HSE06 run on S4Sb2Sr3Te2 [R-3m, No. 166] finished: theoretical E_g^dir = 1.27 eV